First-principles data

When the dication [Ru(C₃H₄N₂)₂(OH)(H₂O)₃]²⁺ in water (octahedral, doublet, ligand bound by 2 ring N, protonated at ring N ×2; ligand, in any protonation state: pyrazole) is calculated with B3LYP-D4/C-PCM with 12 explicit outer waters, the mean length of the bonds between Ru and the ligand's endocyclic N is 2.032 Å, the mean bond length ⟨Ru–OH⟩ is 1.972 Å, the mean ruthenium–oxygen distance for inner-sphere water ligands is 2.107 Å, the number of H-bonds donated by the solute to the outer waters is 6 and the H-bond count with outer waters (solute as acceptor) is 3.